{"formula": "wurtzite CdS", "case": "Zn at an interstitial site", "xc": "r²SCAN+rVV10", "remark": "this charge state isn't settled", "net atomic charge of Zn from Bader analysis, defect charge state +2 [e]": 0.90, "net atomic charge of Zn from Bader analysis, defect charge state 0 [e]": 0.18}